According to HSE06 ΔSCF on r2SCAN geometries, the complex formed by Cl at the O position and a F interstitial in baddeleyite (zirconium dioxide) (charge +2, on the O site with 3 Zr at 2.05 to 2.16 Å, atom: Zr with 6 O at 2.04 to 2.38 Å, 1 F at 2.38 Å and 1 Cl at 2.47 Å, 2.4 Å from the defect) (remark: such values missed their lab check, which had only other elements) has a Zr 3d core-electron binding energy shift (ΔCEBE) relative to the pristine lattice of 0.73 eV.

At the HSE06 ΔSCF on r2SCAN geometries level, the complex formed by a vacancy on the O sublattice and a H interstitial in monoclinic ordered Hf<sub>0.5</sub>Zr<sub>0.5</sub>O<sub>2</sub> [Pc] (polar orthorhombic phase, Hf and Zr in alternate (001) planes, charge -3, on the O site with 2 Zr at 2.04 to 2.16 Å and 1 Hf at 2.13 Å, atom: Zr with 1 H at 2.13 Å and 6 O at 2.14 to 2.85 Å, 2.0 Å from the defect) (remark: such values missed their lab check, which had only other elements) shows a Zr 3d core-electron binding energy shift (ΔCEBE) relative to the pristine lattice of -3.38 eV.